First-principles data

Ag2Ga2SeS3 (C2) | r2SCAN meta-GGA | Ag 4d orbital occupancy per atom: 9.8 | centroid of the occupied Ag 4d PDOS (E_VBM = 0): -2.98 eV | Ga 4s orbital occupancy per atom: 1.0 | centroid of the occupied Ga 4s PDOS (E_VBM = 0): -7.95 eV | Ga 4p orbital occupancy per atom: 1.7 | Se 4p orbital occupancy per atom: 4.6
Sn2Ti2Sc2O (I4/mmm, no. 139) | r2SCAN meta-GGA | Sc 3d orbital occupancy per atom: 1.8 | occupied Sc 3d band centre relative to EF: -2.01 eV | Ti 3d orbital occupancy per atom: 2.8 | occupied Ti 3d band centre relative to EF: -1.99 eV | Sn 5s orbital occupancy per atom: 1.4 | occupied Sn 5s band centre relative to EF: -8.00 eV
Zn9Ag2La (R-3m, no. 166) | r2SCAN meta-GGA | La 5d orbital occupancy per atom: 3.3 | occupied La 5d band centre relative to EF: -2.77 eV | La 4f orbital occupancy per atom: 0.2 | occupied La 4f band centre relative to EF: -1.91 eV | Ag 4d orbital occupancy per atom: 9.9 | occupied Ag 4d band centre relative to EF: -4.95 eV
AlPtFeTi (F-43m, no. 216) | r2SCAN meta-GGA | Ti 3d orbital occupancy per atom: 2.9 | occupied Ti 3d band centre relative to EF: -2.51 eV | Fe 3d orbital occupancy per atom: 7.0 | occupied Fe 3d band centre relative to EF: -1.65 eV | Pt 5d orbital occupancy per atom: 8.9 | occupied Pt 5d band centre relative to EF: -4.68 eV